MS-B86bl run on (101)-oriented LaRhAsF surface [No. 129], 10.9-Å-thick slab finished: workfunction = 3.54 eV
r2SCAN run on (100)-oriented La2Pt2In surface [No. 127], 3.9-Å-thick slab finished: workfunction = 2.17 eV
HSE06 run on MoFe2Pt3 [P4/mmm], (101) surface, 10.5 Å film finished: workfunction = 4.62 eV
r2SCAN run on (010)-oriented TiAl2 surface [No. 59], 3.7-Å-thick slab finished: workfunction = 3.76 eV